Simulation summary

1. calcium gallium oxide (Ca₃GaO) in Pm-3m, cubic, +1.6% (001) biaxial strain, out-of-plane dimension fixed: HSEsol computed band gap Eg 0.0 eV
2. CuAu-I ordered InGaAs₂ in P-4m2, tetragonal: DFT (PBEsol) V/N 25 Å³ per atom
3. ZrTaSnS6 in P3m1, on the lattice of ZrTaSnSe6: r2SCAN+D3(BJ) (remark: without LO-TO splitting) maximum zone-center phonon frequency (no LO-TO splitting) 348 1/cm
4. Y2VCu3 in R-3m: DFT (r2SCAN) formation energy per atom -0.1 eV per atom